{"compound": "(101) surface of α-cristobalite SiO2 with 4.9 Q³ silanols per nm²", "system": "reaction O-InMe2* + H2Se → O-InMe(SeH)* + CH4 (co-reactant's ligand exchange; following O-H* + InMe3 → O-InMe2* + CH4; the grafted In is bonded to one O and one OH of the surface), 1.63 nm² cell", "method": "transition-state theory on r2SCAN+rVV10", "remark": "this method missed its lab check on barriers", "base-10 log of the elementary-step rate constant, in s⁻¹, from the adsorbed initial state at 300 °C": 5.5, "base-10 log of the elementary-step rate constant, in s⁻¹, from the adsorbed initial state at 400 °C": 6.3}